Simulation summary

β-phase Ga2O3 (010) facet with a hydroxyl layer of 5.8 terminally bound and 5.8 bridge-bonded OH per nm², O atom (in HO2; bonded to O, and to Ga of the surface; accepting an H bond from O) of the adsorbed product of the step OH* + H2O2 → OOH* + H2O, at a coverage of 0.73/nm² by r2SCAN+rVV10 (remark: the product may have lower forms) -> length of the O–O bond 1.46 Å, length of the O-Ga bond to the substrate 1.88 Å, H···acceptor distance of the hydrogen bond accepted from O 1.97 Å, height relative to the topmost heavy atom of the surface before adsorption -0.3 Å
θ-aluminum oxide in C2/m, fluorine–fluorine complex (F_O–F_O), charge -1, spin 1/2, on the O site with 3 Al at a mean 1.83 Å and the O site with 3 Al at a mean 1.79 Å, about C1 symmetry, nucleus: Al with 2 O at 1.83 to 1.87 Å, 1 F at 1.98 Å and 1 Al at 2.46 Å, with the most spin by HSE06 -> integrated spin magnetization in the atom's Voronoi volume 0.269 electrons, s contribution to the site's PAW-sphere spin magnetisation 0.005 electrons, l = 1 component of the spin population in the atom's PAW sphere 0.077 electrons, atomic d spin population ρ_d (PAW sphere) 0.022 electrons
(010) YF3 surface, reaction Y(OCH3)* + F* + Si(CH3)3(OCH3)(g) → Y(OCH3)2* + SiF(CH3)3(g) at a top Y atom (originally bonded to 8 F), lateral cell area of 1.66 nm² by RPBE//r2SCAN+rVV10 (remark: not checked against measurements) -> reaction energy of ligand uptake 0.19 eV
gaseous GeCl4, name: germanium tetrachloride by G0W0@ωB97X-D3(BJ)//ωB97X-D3(BJ) -> binding energy of occupied level 1 counted down from the HOMO, degenerate levels counted once 12.3 eV, binding energy of occupied level 2 counted down from the HOMO, degenerate levels counted once 12.8 eV, binding energy of occupied level 3 counted down from the HOMO, degenerate levels counted once 13.2 eV, binding energy of occupied level 4 counted down from the HOMO, degenerate levels counted once 15.0 eV, binding energy of occupied level 5 counted down from the HOMO, degenerate levels counted once 18.6 eV
single W adatom on monolayer h-BN under 1.5% of biaxial tension by r2SCAN+rVV10 (remark: functionals disagree on its spin) -> shortest adatom–N bond length at the global-minimum site 2.67 Å, vertical adatom height in the most favourable adsorption site, referenced to the clean surface's outermost atom 2.67 Å, Bader charge in the ground-state adsorption site 0.09 e, magnitude of the adatom's Hirshfeld magnetic moment (spin only) at the lowest-energy site 5.52 μ_B
adsorbate-free W(110), surface W atom (bonded to 10 W, and to O of the adsorbate; level with the adsorbate-free surface's top heavy atom; one of 3 alike) beside intact adsorbed OH, at a coverage of 0.88/nm² by PBEsol ΔSCF on r2SCAN+rVV10 geometries (remark: its lab check passed, but had no case like this) -> W 4f7/2 core-level binding energy relative to E_F (calibrated against one experimental peak) 31.37 eV, tungsten 4f7/2 core-electron binding energy shift (ΔCEBE) from the same level in the substrate -0.02 eV
reaction RuCp2* → Ru(Cp)* + (Cp)* on Ru(10-15) precovered with 8.9 NH per nm², simulation cell of 1.69 nm² in the surface plane by harmonic transition-state theory on r2SCAN+rVV10//rev-vdW-DF2 (remark: the same calculation in rev-vdW-DF2 missed its lab check on clean surfaces' barriers; may be too fast, as any rise to the separated fragments isn't counted) -> log10 k_f(200 °C) in s⁻¹ -1.8, log10 k_f(300 °C) in s⁻¹ 0.5, log10 k_f(400 °C) in s⁻¹ 2.1, log10 of the reactive sticking coefficient at 300 °C, neglecting site blocking by the layer -7.4
amorphous 1:1:4 indium-gallium-zinc oxide, O atom (neighbours Ga at 1.84 Å (which has 4 O), Zn at 2.00 Å (4 O), Zn at 2.05 Å (4 O), In at 2.37 Å (4 O); 2.57 Å from the defect) at an O vacancy with one H 3.0 Å away (charge -1; as H on metal; the missing O was bonded to 1 In and 2 Zn; the metals nearest to the vacant site are In at 1.5 Å, Zn at 1.7 Å, Zn at 2.6 Å, Ga at 3.1 Å and Zn at 3.1 Å) by r²SCAN (remark: not checked against measurements; a learned potential made the glass; metals trap two of the electrons, and in HSE06 such forms are almost never as stable as charge +1; without the cell's charged background, about 0.2 eV higher per unit of positive charge; with the core hole its sign may differ) -> initial-state O 1s core-level shift (CLS) from the mean O binding energy in the defect-free film 0.24 eV, O 1s BE shift (initial state only, same atom, defective minus pristine) -0.50 eV